tetragonal RbBiF6 (P42/m); DFT-r2SCAN; formation enthalpy -2.38 eV/atom
monoclinic YBiNb2O8 (C2); r2SCAN+rVV10; density ρ 6.71 g/cm^3; E_compound − E_competing phases 10 meV atom⁻¹; cohesive energy Ec 6.53 eV/atom